First-principles data

Within MACE-MPA-0 (machine-learned potential), trigonal ordered Ta1.5Nb1.5CAs2 (space group P-3m1, No. 164) is found to have a polycrystalline shear modulus in the Voigt-Reuss-Hill approximation of 48.17 GPa, a VRH-averaged elastic modulus E of 132.4 GPa, an elastic constant C11 of 228.9 GPa, an elastic constant C12 of 114.9 GPa, an elastic constant C13 of 166.6 GPa and an elastic constant C33 of 267.8 GPa.
orthorhombic Cd3 In2 Pt3 (space group Pmm2, No. 25) was studied in MACE-MPA-0 (machine-learned potential), where its polycrystalline shear modulus in the Voigt-Reuss-Hill approximation equals 16.17 GPa and its VRH-averaged elastic modulus E equals 46.02 GPa.